{"compound": "orthorhombic PdCuZn3", "space_group": "Pnma, orthorhombic", "method": "r2SCAN meta-GGA", "spectral reflectance R(λ) at 450 nm [%]": 48, "spectral reflectance R(λ) at 550 nm [%]": 64, "spectral reflectance R(λ) at 633 nm [%]": 83, "spectral reflectance R(λ) at 650 nm [%]": 85}
{"compound": "monoclinic LaIrC2", "space_group": "Cc, monoclinic", "method": "r2SCAN meta-GGA", "spectral reflectance R(λ) at 450 nm [%]": 41, "spectral reflectance R(λ) at 550 nm [%]": 43, "spectral reflectance R(λ) at 633 nm [%]": 48, "spectral reflectance R(λ) at 650 nm [%]": 47}
{"compound": "ThRu4B4", "space_group": "I41/acd", "method": "r2SCAN meta-GGA", "spectral reflectance R(λ) at 450 nm [%]": 50, "spectral reflectance R(λ) at 550 nm [%]": 55, "spectral reflectance R(λ) at 633 nm [%]": 57, "spectral reflectance R(λ) at 650 nm [%]": 58}
{"compound": "tetragonal Th4Si2AsSe", "space_group": "I4/mmm, tetragonal", "method": "r2SCAN+rVV10", "spectral reflectance R(λ) at 450 nm [%]": 40, "spectral reflectance R(λ) at 550 nm [%]": 38, "spectral reflectance R(λ) at 633 nm [%]": 39, "spectral reflectance R(λ) at 650 nm [%]": 39}
{"compound": "rhombohedral HfNi3", "space_group": "R-3m, rhombohedral", "method": "r2SCAN meta-GGA", "spectral reflectance R(λ) at 450 nm [%]": 62, "spectral reflectance R(λ) at 550 nm [%]": 58, "spectral reflectance R(λ) at 633 nm [%]": 59, "spectral reflectance R(λ) at 650 nm [%]": 58}
{"compound": "CsCl-type AuCd", "method": "r2SCAN meta-GGA", "spectral reflectance R(λ) at 450 nm [%]": 84, "spectral reflectance R(λ) at 550 nm [%]": 83, "spectral reflectance R(λ) at 633 nm [%]": 77, "spectral reflectance R(λ) at 650 nm [%]": 76}
{"compound": "hexagonal Mg6IrGa2", "space_group": "P-62m, hexagonal", "method": "r2SCAN meta-GGA", "spectral reflectance R(λ) at 450 nm [%]": 62, "spectral reflectance R(λ) at 550 nm [%]": 69, "spectral reflectance R(λ) at 633 nm [%]": 70, "spectral reflectance R(λ) at 650 nm [%]": 70}
{"compound": "Ta2NbMn3", "space_group": "P4/mmm", "method": "r2SCAN meta-GGA", "spectral reflectance R(λ) at 450 nm [%]": 62, "spectral reflectance R(λ) at 550 nm [%]": 62, "spectral reflectance R(λ) at 633 nm [%]": 59, "spectral reflectance R(λ) at 650 nm [%]": 59}
{"compound": "hexagonal BaAu4In6", "space_group": "P-6m2, hexagonal", "method": "r2SCAN meta-GGA", "spectral reflectance R(λ) at 450 nm [%]": 68, "spectral reflectance R(λ) at 550 nm [%]": 70, "spectral reflectance R(λ) at 633 nm [%]": 74, "spectral reflectance R(λ) at 650 nm [%]": 73}
{"compound": "hexagonal Tb5Ge3B", "space_group": "P63/mcm, hexagonal", "method": "r2SCAN meta-GGA", "spectral reflectance R(λ) at 450 nm [%]": 41, "spectral reflectance R(λ) at 550 nm [%]": 44, "spectral reflectance R(λ) at 633 nm [%]": 45, "spectral reflectance R(λ) at 650 nm [%]": 45}
{"compound": "monoclinic BaRhZn3", "space_group": "C2/m, monoclinic", "method": "r2SCAN meta-GGA", "spectral reflectance R(λ) at 450 nm [%]": 53, "spectral reflectance R(λ) at 550 nm [%]": 57, "spectral reflectance R(λ) at 633 nm [%]": 57, "spectral reflectance R(λ) at 650 nm [%]": 57}
{"compound": "Ni5Al", "space_group": "P-62m", "method": "r2SCAN meta-GGA", "spectral reflectance R(λ) at 450 nm [%]": 56, "spectral reflectance R(λ) at 550 nm [%]": 64, "spectral reflectance R(λ) at 633 nm [%]": 66, "spectral reflectance R(λ) at 650 nm [%]": 67}